DFT results

KNaZn2As2 (No. 164) | PBE0-1/3 | calculated smallest valence-to-conduction band gap at the same k-point: 2.482 eV
CsRbBi2F8 (No. 5) | TASK | calculated smallest valence-to-conduction band gap at the same k-point: 6.396 eV
MgNbVO2F8 (No. 8), +3.6% [100] uniaxial strain, lateral dimensions fixed | HSE06+D3(BJ) | calculated smallest valence-to-conduction band gap at the same k-point: 4.801 eV | strain energy: 3.167 meV per atom | stress along the uniaxial loading direction (positive for tension): 1.860 GPa
Mg2Cd2SSe3 (No. 156), ε_biax = +2% in the (11-20) plane | DD-r2SCANH | calculated smallest valence-to-conduction band gap at the same k-point: 2.723 eV
K2TlTaSe4 (No. 121) | HSE06 | calculated smallest valence-to-conduction band gap at the same k-point: 2.964 eV
AgNCO (No. 63), +1.6% biaxial (010) strain at constant perpendicular cell length | r2SCAN+D4 | calculated smallest valence-to-conduction band gap at the same k-point: 2.605 eV
CdZn2S3 (P3m1) | PBE0@PBE | calculated smallest valence-to-conduction band gap at the same k-point: 3.307 eV
Pb4SSe3 (P4/mmm) | HSE06 | calculated smallest valence-to-conduction band gap at the same k-point: 0.757 eV
K2TeCl4 (No. 139) | HSE06 | calculated smallest valence-to-conduction band gap at the same k-point: 3.219 eV
MgHgS2 (Cm) | N12 | calculated smallest valence-to-conduction band gap at the same k-point: 1.379 eV
Rb2PtSe2 (No. 71) | r2SCAN | calculated smallest valence-to-conduction band gap at the same k-point: 1.871 eV
Al3BAs4 (R3m) | HSE06 | calculated smallest valence-to-conduction band gap at the same k-point: 1.070 eV